When Zr3PbO8 (space group P-43m) is calculated with r²SCAN, the atomic volume is 11.5 Å³/atom.